## ordered chalcopyrite zinc tin phosphide, substitutional Hf on the Zn site (HfZn), 1 in 8
GAM results
ΔE_sub: 1.51 eV

## UPdSn in P63/mmc, neutral Pd vacancy, 36-atom cell, from the pure elements
r2SCAN meta-GGA results
formation enthalpy: 1.62 eV

## TiNbMo₆ in P4/mmm, no. 123, neutral missing Ti atom (VTi), 32-atom cell
DFT (PBEsol) results
density of states within about 0.4 eV of the Fermi energy: 0.735 states/eV per atom

## ZrMn₂B₂ in I4/mmm, no. 139, (100) surface plane, 8.4 Å film
HISS results
calculated band-gap energy: 0.00 eV

## ordered InP₀.₅Sb₀.₅ in P3m1, no. 156, substitutional Se on the P site (SeP), 1 in 9
DFT (PBEsol) results
density of states within about 0.4 eV of the Fermi energy: 0.154 states/eV per atom

## Al₇N₂As₅ in Cm, no. 8, substitutional Si on the As site (SiAs) (site 3 of 3), 1 in 10
vdW-DF-cx results
remark: doubtful
net spin magnetic moment per cell: 0.235 μB
largest atomic spin magnetic moment: 0.073 μB

## KLiTiCrSe₄ in P2/m, no. 10
DFT (PBEsol) results
volume: 20.9 Å³ per atom

## Ca₄BiTe₂I in I4/mmm, no. 139, (100) surface plane, 6.3 Å film
r2SCAN meta-GGA results
calculated minimum direct energy gap: 1.866 eV